Simulation summary

ωB97X-D3(BJ) predicts that the pre-reaction complex of the gas-phase ligand exchange AlF₃ + AlH(CH₃)₂ → AlHF₂ + Al(CH₃)₂F (singlet) has an entropy at 298 K and 1 bar relative to the separated reactants of -171.7 J/(mol K), a Al-Al distance (additional bond between the two reactants) of 2.66 Å, a Al-Al Mayer bond order (additional bond between the two reactants) of 0.14, a Al-C distance (additional bond between the two reactants) of 2.05 Å, a Al-C Mayer bond order (additional bond between the two reactants) of 0.71 and a total Hirshfeld charge on the first reactant's atoms of -0.17 e.